DFT results

CSZr2 (R3m) | r²SCAN | small-sphere absorption in water over the 400–700 nm range: 16 μm²/μm³ | small-sphere absorption in water over the 700–1350 nm range: 5.6 μm²/μm³
B12BaY (Fm-3m) | r²SCAN | small-sphere absorption in water over the 400–700 nm range: 5.0 μm²/μm³ | small-sphere absorption in water over the 700–1350 nm range: 21 μm²/μm³